At the PBEsol on HSE06 geometries level, the fluorine–chlorine complex (F_i–Cl_C) in 4H-SiC (4H polytype, charge +1, spin 1/2, on the hexagonal site of C, about C1 symmetry, nucleus: Cl with 4 Si at 2.06 to 2.55 Å and 1 F at 2.18 Å, part of the defect, 2.55 Å from the atom with the most spin) shows an eQV_zz/h for ³⁵Cl of -16.0 MHz and a local spin population from Voronoi analysis of 0.025 electrons.